First-principles data

compound  space group  system  method  lowest zone-center optical phonon frequency (negative if imaginary) [1/cm]
InB₅N₃Sb₃  C2  -  PET-MAD-S 1.6+D3(BJ) (machine-learned potential)  -64.41
SiGe  P6̄m2  -0.5% biaxial strain in the (10-10) plane  GFN1-xTB (tight binding)  61.00
LiCNi₃  Pm3̄m  -  DFT-PBE  137.4
TaW2Mo  P2/m  -  DFT-r2SCAN  147.7